Computed values

crystal  case  theory  remark  result
As vacancy near the interface of Al0.25Ga0.75As strained in-plane to the GaAs(001) lattice  5.0 Å into the Al0.25Ga0.75As from interface 1, at a site bonded to 1 Al + 3 Ga  HISS  one site in one model; a metastable level in HSE06; includes a wider rearrangement of the stack; the same calculation in HSE06 missed its lab check  thermodynamic charge-state transition energy (+1/0) from the valence band top of GaAs 0.98 eV; thermodynamic charge-state transition energy (0/-1) from the valence band top of GaAs 0.94 eV
vacant oxygen site near the boundary between the HfO2 overlayer and gallium-terminated GaAs(001)  2.3 Å into the amorphous HfO2 from interface 2, the lower cation-terminated (001) face of GaAs against HfO2, at a site bonded to 3 Hf  DFT (r2SCAN)  one site in one model; one charge is only metastable; the defect moves or rebonds away from this site; a charge may be bound only by the small cell; the same calculation in HSE06 missed its lab check  thermodynamic charge-state transition energy (+1/0) from the valence band top of GaAs 1.06 eV
an As dangling bond (backed by two Ga and one As) with Se in place of the As near the interface of Al2O3 on As-terminated GaAs(001)  1.2 Å into the GaAs from interface 2, the lower As-terminated (001) face of GaAs against Al2O3  DFT (r2SCAN)  one site in one model; the same calculation in HSE06 missed its lab check  thermodynamic charge-state transition energy (0/-1) from the valence band top of GaAs 0.67 eV; thermodynamic charge-state transition energy (-1/-2) from the valence band top of GaAs 0.79 eV